Computed values

According to r2SCANh, Cl6 Na2 Sn1 Zn1 (R3) (constrained to the Na2CdSnCl6 lattice) has a calculated minimum direct band gap of 4.106 eV.
At the r2SCAN+SOC level, Al6 Ga1 In1 N8 (P3m1) shows a harmonic mean of the directional hole effective masses of 0.818 mₑ.
According to DFT-PBEsol, Hf2 Si6 W1 (C222) has a room-temperature resistivity of 17.4 μΩ·cm.
At the DFT (LDA) level, O2 Rb1 Y1 (R-3m) shows a V/N of 16.1 Å³ per atom.